DFT results

Sn4MgO5 (R3m) was studied in r2SCAN (remark: doubtful: it includes the strain energy of another functional's geometry), where its E_f equals -1.3 eV atom⁻¹.

Within r2SCAN, zinc sulphate (F-43m) (remark: doubtful) is found to have a directional harmonic mean hole mass ⟨1/m_h*⟩⁻¹ of 7.370 mₑ.

A two-dimensional structure of Sn2SSe3 was studied in RPBE (remark: doubtful), where its ionisation energy equals 6.1 eV.

Within LDA, TiReS4 (P-6m2) (on the lattice of WReS4) is found to have an electronic density of states near the Fermi level (within about 0.2 eV) of 0.783 states/eV per atom and a largest local spin magnetic moment μ_spin of 0.000 μB.

Within r2SCAN, GaAlCs2S4 (C2) ((001) in-plane biaxial strain of -1.2%) is found to have a longest Al–neighbour distance in the first coordination sphere of 2.258 angstrom and an ε_⊥ (normal to the (001) plane) of 0.458 %.

SrPbAsBr (Pmm2) was studied in PET-OMat-S+D3(BJ) (machine-learned potential) (remark: without LO-TO splitting), where its ω_max(Γ) equals 177 cm-1.

A two-dimensional structure of MoSSe (+2% equibiaxial in-plane strain) was studied in GFN1-xTB (tight binding), where its E_strain equals 7.821 meV atom⁻¹ and its avg. in-plane σ_2D (tension > 0) equals 1.903 N/m.

Within PBE, cubic SRO is found to have a net magnetic moment μ of 0.3 μB/atom. When SrRuO3 (orthorhombic) is measured, the saturation moment per atom is 0.28 μB (low temperature).

Within RPBE, Co2InLiO4 (C2/m) is found to have an electronic density of states near the Fermi level (within about 0.2 eV) of 0.327 states/eV per atom, a spin polarization ratio near the Fermi energy of -98.83 % and a largest local spin magnetic moment μ_spin of 2.545 μB.

Within PBE+D3(BJ), LiSbO2 (P3m1) is found to have a cell volume per atom of 15 Å³ per atom.

Within PBEsol, AlCuAgPt (Pmmm) is found to have an electronic density of states near the Fermi level (within about 0.2 eV) of 0.375 states/eV per atom.

A two-dimensional structure of In2Bi2As3Br3 was studied in vdW-DF-cx, where its calculated smallest direct gap equals 0.654 eV.

Within r2SCAN, HgCd2F6 (P-3m1) ((0001) in-plane biaxial strain of +1.5%) is found to have an E_strain of 1.595 meV atom⁻¹ and a half-trace of the in-plane stress tensor (compression negative) of 1.482 GPa.

Within PBE, a sheet of GeSSe (remark: doubtful) is found to have an ionisation energy of 5.9 eV.

Within AM05, HfNbAlC (P-3m1) (P-3m1 order with 0% unlike pairs) is found to have an electronic density of states near the Fermi level (within about 0.4 eV) of 0.352 states/eV per atom.

A two-dimensional structure of BiSnSbTe4 was studied in HSE06@PBE, where its calculated smallest direct gap equals 1.052 eV.